DFT results

diffusion of the pair of substitutional B and a vacancy on Si sites along the coincidence interface of tetragonal MoSi2(110) with Ti-terminated TiN(111), 4:9 coincidence cell, rotation angle 0.1°, TiN strained by 0.9% and 0.6% | PBEsol (remark: the same calculation in r2SCAN missed its lab check; an idealized interface) | segregation energy relative to the same defect in bulk MoSi2 (negative = favourable) -1.55 eV